With r2SCAN + SOC, we obtain for electrons as charge carriers in Mg14CdZnO16 in Pmmm, #47 a thermoelectric power at 300 K and a carrier density of 1e+18 cm⁻³ of -362 uV/K, a thermoelectric power at 300 K and a carrier density of 1e+19 cm⁻³ of -176 uV/K and a thermoelectric power at 300 K and a carrier density of 1e+20 cm⁻³ of -51 uV/K.
With r2SCAN + SOC, we obtain for electrons as charge carriers in Li6Si2O7 in P-421m, #113 a thermoelectric power at 300 K and a carrier density of 1e+18 cm⁻³ of -438 uV/K, a thermoelectric power at 300 K and a carrier density of 1e+19 cm⁻³ of -244 uV/K, a thermoelectric power at 300 K and a carrier density of 1e+20 cm⁻³ of -87 uV/K and a thermoelectric power at 300 K and a carrier density of 1e+21 cm⁻³ of -24 uV/K.